compound  case  theory  E(HOMO) [eV]  LUMO energy (may be a diffuse state) [eV]  continuum solvation energy [kJ mol⁻¹]  μ (center-of-mass origin) [D]
[WO₃(C₃H₄O₃)]²⁻(aq)  distorted trigonal bipyramidal, singlet, ligand bound by 1 alcohol O and 1 carboxyl O; ligand, in any protonation state: L-lactate  ωB97M-V/SMD//B3LYP-D4 with no outer waters  -9.558  1.057  -840.2  6.36